Computed values

Within SevenNet-0 (machine-learned potential), a neutral Zr vacancy in Zr2C in P-3m1 (27-atom cell, C-rich) is found to have a formation energy of 2.96 eV.